At the r²SCAN level, Ba₃Hf₂O₇ (I4/mmm) (NM calculation) shows a calculated E_gap of 4.2 eV.
According to r²SCAN, for its lowest face, CaLaN₄ (C2) has a surface energy γ of 0.66 J/m^2 and a Φ of 1.90 eV.
At the RPBE level, the (0001) surface of Mn3Fe2Si3 (P63/mcm) (remark: on (0001), O next to Fe, H to Mn) shows a dissociative chemisorption energy of H₂O with fragments on neighbouring sites at the RPBE level of -1.14 eV.
At the r²SCAN+D4 level, zinc-blende AlAs shows a ρ of 3.73 g/cm³ and a formation energy with respect to competing phases of -613 meV per atom. In the lab, it shows a density of 3.73 g/cm³ (300 K).
According to r²SCANh, ordered BeSnSb₀.₁₂₅As₁.₅P₀.₃₇₅ (C2) has a calculated E_gap of 1.3 eV.
At the r²SCAN+rVV10 level, the (201̄) surface of Au₂TlSb₂ (C2/m) shows a WF of 4.2 eV.
According to RPBE, the (10-11) surface of Pd3S8 (R-3) (remark: relaxed again to a volume 8% larger than its try's) has a DFT-RPBE adsorption energy E_ads of H of -0.13 eV, a DFT-RPBE adsorption energy E_ads of O of 1.38 eV and a difference in energy of adsorption (H minus O) at the GGA-RPBE level of -1.51 eV.
At the HSE level, Lu₂ZrO₅ (C2/c) shows a calculated E_gap of 5.9 eV.
According to r²SCAN, ThB4 (P4/mbm) has a bulk elastic modulus of 204 GPa.
At the r²SCAN+rVV10, against HSE06's band edges level, a Hᵢ center in Zn₃TeSe₂ (Cc) shows an energy separation between the deepest defect level and the nearest band edge of 1.02 eV, a donor transition level below the conduction band minimum of 1.02 eV, an acceptor level above the VBM of 1.26 eV and a ΔE_form(H_i, q = +1) at the VBM of 1.05 eV.
According to r²SCAN, Ni₂Pt₃ (Cmmm) has a ΔHf of -0.1 eV/atom.
According to r²SCAN, LuZr₅Ge₄ (P4/m) has a ΔHf of -0.9 eV/atom.
At the r²SCAN+rVV10 level, tetragonal perovskite SrHfO₃ shows a ρ of 7.69 g/cm³, a formation energy with respect to competing phases of 7 meV per atom and an energy of cohesion of 7.14 eV/atom. In experiments on SrHfO3 (orthorhombic perovskite, Pnma), the density is 7.6 g/cm³.
According to HSE, YInSe2 (R-3m) has a calculated E_gap of 1.2 eV.
At the r²SCAN level, the (100) surface of Hf4PdCu (Cmmm) shows a surface energy γ of 2.0 J/m^2.
According to r²SCAN, an isolated S solute atom in V₂AlC MAX phase has a ΔH_sol(S on C site) of 0.02 eV, a ΔH_sol(S on C site) at saturation of 2.41 eV and a S_C defect relaxation volume ΔV_rel of 9.0 Å3.